[r2SCAN+rVV10] Fd-3m LiGa(100) on Pn-3m SiC2N4(100): minimum distance across the interface d_min = 1.97 Å
[r2SCAN with HSE06 band edges] Mo3Cu on amorphous SiO2 (remark: a learned potential made the glass; doubtful): p-type barrier height = 5.346 eV
[r2SCAN with HSE06 band edges] RhBi/4H-SiC(000-1) metal-semiconductor junction (remark: this method failed its lab check): n-type barrier height = 0.99 eV, p-type barrier height = 2.14 eV
[r²SCAN] dihafnium silicide/aluminum nitride (000-1) metal-semiconductor junction: γ_int = 2.06 J/m²
[r2SCAN+rVV10] P-3m1 MgAl2C2(0001) on C2/m SrBi2O4(100): work of interfacial separation = 0.48 J/m², minimum distance across the interface d_min = 1.90 Å, interfacial dipole = 1.72 eV
[r2SCAN+rVV10 with HSE06 band edges] tantalum(110) (Im-3m) on an iron diphosphide (010) (Pnnm) substrate (remark: this method failed a lab check: a barrier's change between two metals on one substrate): n-type barrier height = 0.37 eV, p-type barrier height = 1.25 eV
[r2SCAN+rVV10] lanthanum disilicate (001) (P21/c) on tungsten carbide (10-10) (P-6m2) (remark: this method missed its lab check): static dielectric constant ε_⊥ of the film perpendicular to its plane = 10.7
[dielectric-dependent PBE0] InAlAs2–amorphous Sc0.8Ga0.2O1.5 interface (remark: a learned potential made the glass; this method failed its lab check): calculated insulator bandgap E_g = 5.778 eV
[r2SCAN+rVV10] indium(101) coating on lead fluoride (111): interfacial separation = 2.57 Å
[r2SCAN+rVV10 with HSE06 band edges] Ti2AlN(0001) (P63/mmc) on an indium phosphide (110) (F-43m) substrate (remark: this method failed a lab check: a barrier's change between two metals on one substrate): n-type barrier height = 0.02 eV, p-type barrier height = 1.36 eV
[r2SCAN+rVV10 with dielectric-dependent hybrid r2SCAN band edges] Ga2AsP(112) (P-4m2) [zincblende (110)]/AlInP2(100) (P-4m2) [zincblende (110)] heterojunction, lattice match 4 (remark: not checked against measurements): valence band discontinuity ΔE_v (positive if higher in Ga2AsP) = 0.51 eV, conduction band discontinuity ΔE_c (positive if higher in Ga2AsP) = -0.02 eV
[r²SCAN] Ni3Sn4/aluminum nitride (10-10) metal-semiconductor junction: γ_int = 2.24 J/m²
[r2SCAN+rVV10] Pnnm RuAs2(010) on R3c BiAlO3(11-20): minimum distance across the interface d_min = 2.21 Å
[r2SCAN+rVV10] niobium nitride (100) (Fm-3m) on nickel subsulfide (10-11) (R32): work of interfacial separation = 1.58 J/m², minimum distance across the interface d_min = 1.88 Å, contact potential difference Φ(NbN) − Φ(Ni3S2) = -1.71 eV
[r2SCAN+rVV10] CuPd(110) coating on TiO2-terminated strontium titanate (001) (remark: this method failed a lab check: a work of adhesion's change between two substrates): work of separation (WoS) = 1.39 J/m², W_adh (upper limit 2 × metal surface energy) = 1.39 J/m², wetting angle = 107 °
[r2SCAN+rVV10 with HSE06 band edges] antimony(0001) (R-3m) on a gallium nitride (11-20) (P63mc) substrate (remark: this method failed a lab check: a barrier's change between two metals on one substrate): n-type barrier height = 1.57 eV, p-type barrier height = 1.63 eV
[r2SCAN+rVV10] titanium dioxide (101) (P42/mnm) on barium metasilicate (001) (P212121): work of interfacial separation = 1.21 J/m², minimum distance across the interface d_min = 2.03 Å, interfacial dipole = 2.72 eV
[HSE] AlInP2(112) (P-4m2) [zincblende (110)]/aluminum arsenide (110) (F-43m) heterojunction (remark: not checked against measurements): valence band discontinuity ΔE_v (positive if higher in AlInP2) = -0.09 eV, conduction band discontinuity ΔE_c (positive if higher in AlInP2) = 0.11 eV
[r2SCAN+rVV10] niobium disilicide (0001) (P6222) on YGa2(11-20) (P6/mmm): work of interfacial separation = 2.95 J/m², minimum distance across the interface d_min = 2.48 Å, contact potential difference Φ(NbSi2) − Φ(YGa2) = -0.14 eV
[r2SCAN+rVV10] Ag3Sn(021) (Pmmn) on tin disulfide (0001) (P-3m1) (remark: this method failed a lab check: work of separation): work of interfacial separation = 0.57 J/m²
[r2SCAN+rVV10 with HSE06 band edges] potassium oxide (111) (Fm-3m)/InSbS3(001) (Pnma) heterojunction: valence band discontinuity ΔE_v (positive if higher in K2O) = 1.61 eV, conduction band discontinuity ΔE_c (positive if higher in K2O) = 2.67 eV
[r2SCAN with HSE06 band edges] YGe/β-Ga2O3(010) metal-semiconductor junction (remark: this method failed its lab check): n-type barrier height = 0.62 eV, p-type barrier height = 3.57 eV
[dielectric-dependent PBE0] amorphous P2O5 on monolayer WSe2 (remark: a learned potential made the glass; this method failed its lab check): calculated insulator bandgap E_g = 8.908 eV
[r2SCAN+rVV10 with HSE06 band edges] ruthenium diboride (001) (Pmmn) on a barium hexafluorostannate (11-20) (R-3) substrate (remark: this method failed a lab check: a barrier's change between two metals on one substrate): n-type barrier height = 0.33 eV, p-type barrier height = 7.43 eV
[r2SCAN+rVV10 with HSE06 band edges] P21/c Ag2SiS3(10-1) on P-3m1 SnS2(0001): valence band discontinuity ΔE_v (positive if higher in Ag2SiS3) = 1.25 eV, conduction band discontinuity ΔE_c (positive if higher in Ag2SiS3) = 1.47 eV
[r2SCAN+rVV10] Pm(0001) (P63/mmc) on dinickel germanide (001) (Pnma): work of interfacial separation = 3.60 J/m², minimum distance across the interface d_min = 2.53 Å, contact potential difference Φ(Pm) − Φ(Ni2Ge) = -1.39 eV
[r2SCAN with hybrid band edges] indium antimonide–amorphous LaO0.91N0.39 interface (remark: a learned potential made the glass; this method failed its lab check): ΔE_c (barrier for electrons) = 2.077 eV, ΔE_v (barrier for holes) = 0.706 eV
[r2SCAN+rVV10] R-3 ZnSnF6(01-12) on C2/c Ta2O5(100): work of interfacial separation = 0.87 J/m², minimum distance across the interface d_min = 2.02 Å, interfacial dipole = 1.60 eV
[r2SCAN+rVV10 with HSE06 band edges] molybdenum(110) coating on baddeleyite-type zirconia(001): n-type barrier height = 1.27 eV
[r²SCAN] MgIn/silicon(111) metal-semiconductor junction: γ_int = 0.45 J/m²
[r2SCAN with HSE06 band edges] ErS on GaN(000-1) (remark: this method failed its lab check; 4f levels left out): n-type barrier height = 0.02 eV, p-type barrier height = 3.13 eV
[r2SCAN with HSE06 band edges] LaCu2 on ZnSe(110) (remark: this method failed its lab check): n-type barrier height = 0.54 eV, p-type barrier height = 1.76 eV